DFT results

[binary-encounter-Bethe (BEB) theory on Hartree-Fock orbitals with an ωB97M-V threshold] gaseous PtOF, name: fluorooxoplatinum (remark: not checked against measurements; its ionization threshold is unsure; Hartree-Fock's electronic state may differ from DFT's; a ground state's spin is unsure): total electron-impact ionization cross section at 100 eV = 7.24 Å², total electron-impact ionization cross section at 200 eV = 6.37 Å², total electron-impact ionization cross section at 500 eV = 4.09 Å², total electron-impact ionization cross section at 1000 eV = 2.57 Å²
[r2SCAN+rVV10] one Nb atom on free-standing monolayer h-BN with a V_B + 3 O complex (single B vacancy, 3 rim atoms replaced by O) (remark: not checked against measurements; a trap on the path costs more to leave; assumes that the spin changes freely): barrier to pass through the sheet from where it lands = 1.53 eV
[HSE06 ΔSCF on r2SCAN geometries] Si, tellurium–oxygen complex (Te(Si)–O(i)), charge 0, atom: O with 2 Si at 1.60 to 1.63 Å, part of the defect (remark: such values missed their lab check; one k-point can split like atoms by about 0.3 eV): core-level O 1s binding-energy shift (relative to interstitial O at charge 0) = 0.42 eV
[ωB97M-V//r2SCAN+rVV10] H-covered Al0.25Ga0.75N(0001)-2×2 with N adatoms, reaction Mg(C5H5)2(g) + H* → MgC5H5* + C5H6(g) (exchange with a surface group; the molecule's C atom bonds to the surface group's H atom, and the rest of the molecule stays on the surface) at a surface N adatom, 1.04 nm² cell (remark: not checked against measurements; a higher saddle may lie on the way; one random arrangement of the alloy; the saddle covers only a later part of the step): activation barrier (from the start of the path) = 1.59 eV, transition-state energy (relative to the separated reactants) = 0.59 eV, reverse barrier (from the adsorbed products) = 0.77 eV, overall barrier (largest rise from any state to a later one, desorption included) = 1.59 eV
[PBEsol] rutile TiO2 with 1 S for O in 8 formula units, stress-free, space group Cm, the ideal rutile cell's axes a ≤ b, single domain at 0 K and fixed strain (remark: the same calculation in r2SCAN+rVV10 missed its lab check; the cell is polar, so this may be a frozen ferroelectric's response; undoped rutile TiO2 comes out much too soft): mean static permittivity = 73.0, static permittivity along a = 63.7, static permittivity along b = 60.1, static permittivity along c = 95.2
[r2SCAN] amorphous In-Ga-Zn oxide (In:Ga:Zn = 2:2:1), O atom (bonded to 2 Ga and 1 Zn; 3.71 Å from the defect) at interstitial H (charge +1; as a hydroxyl; nearest metals Zn at 2.4 Å, In at 2.4 Å, Zn at 2.6 Å, Ga at 2.7 Å and Zn at 2.9 Å) (remark: such values missed their lab check; a learned potential made the glass): quadrupole coupling C_Q of ¹⁷O = 5.73 MHz, field-gradient asymmetry η = 0.60
[PBEsol] calcium-doped ZrO2, monoclinic P21/c polymorph, 6.25% cation-site substitution, 3.12% of O sites vacant as compensation, σ = 0, single SQS configuration, Zr30Ca2O62 (remark: not checked against measurements): shortest edge of the pseudocubic cell = 5.157 Å, middle edge of the pseudocubic cell = 5.191 Å, longest edge of the pseudocubic cell = 5.323 Å
[r2SCAN+rVV10] La,Gd-codoped t-HfO2 (P42/nmc) with 6.25% La and 6.25% Gd on the cation sublattice and 3.12% of O sites vacant for charge compensation, σ = 0, single SQS configuration, Hf28La2Gd2O62 (remark: not checked against measurements; the tetragonal cell is distorted, and is tetragonal only on average): mean optical permittivity = 4.68
[HSE06 ΔSCF on r2SCAN geometries] amorphous Ga-Zn oxide (Ga:Zn = 1:5), defect-free, quenched sample 2 (remark: such values missed their lab check; a learned potential made the glass): change in the mean binding-energy difference O 1s less Ga 2p (relative to crystalline β-Ga2O3) = -0.22 eV, change in the mean binding-energy difference O 1s less Zn 2p (relative to crystalline ZnO) = -0.35 eV
[PBE0-D3(BJ)//ωB97X-D3(BJ)] cleavage of the VOF–O bond in gas-phase VO2F (remark: not checked against measurements): bond dissociation energy at 0 K = 5.18 eV
[PBE0-D3(BJ)] gaseous NbF4(NEtMe): dipole moment = 4.77 D, HOMO energy = -8.00 eV, calculated HOMO-LUMO gap = 5.53 eV, zero-point energy = 313.7 kJ/mol, standard entropy at 298 K = 464 J/(mol K), harmonic wavenumber of the strongest infrared band = 663 cm-1
[LC-ωPBE-D3(BJ)/SMD//B3LYP-D4] Si-Si bond cleavage in Si(SiH3)(OH)2-SiH3 (a cluster model of silicon) by HCl in aqueous solution, extra explicit H2O: 3, etchant: 1 mol/L, preassociated, pathway: direct, no adduct (remark: this method missed its lab check): Gibbs energy of the reactant complex relative to the separated reactants (25 °C) = 9.1 kJ/mol, Gibbs energy of the transition state relative to the separated reactants (Si-Cl forms, Si-Si breaks and 3 H transfers, 25 °C) = 119.4 kJ/mol, Gibbs energy of the product complex relative to the separated reactants (25 °C) = -69.3 kJ/mol
[r2SCAN+rVV10] isolated slab with 8 metal-atom layers built from bulk ferroelectric Pca21 HfO2 in the (110) orientation, polar axis along c, 1 HCl adsorbed on each surface per 36 Å² cell (remark: not checked against measurements): mean cation Bader charge in cation layer 1 (counted from the surface, mean of both faces) = 2.61 e, mean cation Bader charge in cation layer 2 (counted from the surface, mean of both faces) = 2.66 e, mean cation Bader charge in cation layer 3 (counted from the surface, mean of both faces) = 2.66 e, mean cation Bader charge in cation layer 4 (counted from the surface, mean of both faces) = 2.66 e
[r2SCAN + T-matrix and Boltzmann transport] MgO, gadolinium incorporated on the magnesium sublattice, 1×10²⁰ cm⁻³ of defects in the +1 charge state, neglecting phonon-carrier scattering (remark: this method missed its lab check on dopants that give free carriers; the defect's scattering is probably a little low): mean phonon-defect scattering rate (2 THz) = 3.8 ns⁻¹, mean phonon-defect scattering rate (3 THz) = 49 ns⁻¹, mean phonon-defect scattering rate (4 THz) = 450 ns⁻¹, mean phonon-defect scattering rate (6 THz) = 91 ns⁻¹, mean phonon-defect scattering rate (8 THz) = 100 ns⁻¹, mean phonon-defect scattering rate (12 THz) = 200 ns⁻¹
[RPBE] Mn at the symmetric Σ11 (113)[1-10] tilt GB in face-centered cubic Rh, solute concentration per unit boundary area: 1.19 nm⁻² (remark: the same calculation in r2SCAN missed its lab check): segregation energy from its most stable site in bulk Rh (negative if bound) (most stable site) = -0.06 eV
[ωB97X-D3(BJ)] gaseous InMe2(CH2tBu)⁺, doublet, cation of: dimethyl(neopentyl)indium: Hirshfeld charge on the In atom = 0.73 e, Hirshfeld charge on each methyl ligand = -0.04 e, Hirshfeld charge on the neopentyl ligand = 0.35 e, Hirshfeld spin population on the In atom = 0.14, Hirshfeld spin population on each methyl ligand = 0.05, Hirshfeld spin population on the neopentyl ligand = 0.77
[rev-vdW-DF2//r2SCAN+rVV10] amorphous Al2O3 with 7.2 OH per nm², reaction O-H* + GaMe3 → O-GaMe2* + CH4 (GaMe3 = trimethylgallium) at a full inhibitor layer of (dimethylamino)trimethylsilane (bound by SiMe3(NMe2) + H* → SiC3H9* + C2H7N; 2.7 per nm²), 1.11 nm² cell (remark: not checked against measurements; one patch of a glass that a learned potential made; the slab has a lower form): transition-state energy (relative to the separated reactants) = 0.47 eV, activation barrier (from the adsorbed state) = 1.01 eV, shift of the transition-state energy by the inhibitor (inhibited less uninhibited surface, each at its best site) = 1.14 eV, reaction energy (from the separated reactants to the adsorbed products) = -1.27 eV, reaction energy (from the separated reactants to the separated products) = -1.14 eV
[ωB97M-V//ωB97X-D3(BJ)] gaseous Ti(NH2)2(NMe2)⁺, cation of: diamido(dimethylamido)titanium: ground-state spin multiplicity = 1
[HSE06-D3(BJ)//r2SCAN+rVV10] Si0.5Ge0.5(100)-(2×1), with one H on each dimer atom, etch step (*Ge)2(*GeH)SiH + Cl2(g) → (*Ge)2SiHCl + *GeHCl (Cl2 breaking the Si-Ge dimer bond), four-coordinate silicon site, initial bond distances 1.49 Å to hydrogen and 2.38, 2.39 and 2.44 Å to germanium, 1.22 nm² cell (remark: not checked against measurements; one random arrangement of the alloy): adsorption energy before reaction (negative if bound) = -0.24 eV, reaction energy (from the separated reactants to the product) = -3.20 eV, reaction energy (from the separated reactants to the product, at the best site found) = -3.37 eV
[ωB97X-D3(BJ)] gas-phase oxidative addition Ru(PhEt) + HI → RuH(PhEt)I, PhEt: ethylbenzene: I-H distance (reacting bond in the second reactant) = 1.61 Å, I-H Mayer bond order (reacting bond in the second reactant) = 0.99, Hirshfeld charge on the I in the second reactant = -0.06 e
[r2SCAN] GaInO4Zn [#10], gallium–oxygen divacancy (V(Ga)–V(O)), cation-ordered structure, O site coordinated by 2 Ga + 2 Zn, average distance 2.03 Å, total magnetic moment 1 μB for q = +2 and 2 μB for q = +1, metastable configuration for q = +1 (remark: one charge is never the lowest (negative U); a lower electronic state was found; one charge would lose its carrier to a band; such barriers missed their lab check, and real ones can be far lower): classical capture barrier from the configuration-coordinate curves (hole capture at charge +1) = 0.13 eV
[r2SCAN+rVV10//rev-vdW-DF2] Mo(CO)2 on O/Mo(110) at an O precoverage of 11.4 atoms/nm², lateral cell area: 1.75 nm² (remark: the same calculation in rev-vdW-DF2 missed its lab check on clean surfaces; the layer has a lower arrangement that the search missed; the clean surface's cell may differ in width): change in adsorption energy from the clean surface (positive if weaker) = 2.04 eV
[LDA] SnS-type monolayer SnS, at +2% strain along the armchair axis with the other axis held, in a form with no polar shift, on the polar form's lattice (remark: not checked against measurements): energy relative to the polar form = 7.85 meV per 4-atom cell
[harmonic transition-state theory on optB88-vdW//rev-vdW-DF2] CCN* -> C2* + N* on PtSi(011) with Si termination, in the b < a < c setting (remark: the same calculation in rev-vdW-DF2 missed its lab check on barriers; the surface itself rearranges): log10 of the forward rate constant in s⁻¹ (200 °C) = -19.1, log10 of the forward rate constant in s⁻¹ (300 °C) = -13.5, log10 of the forward rate constant in s⁻¹ (400 °C) = -9.5, log10 of the backward rate constant in s⁻¹ (300 °C, per site at unit coverages) = 1.7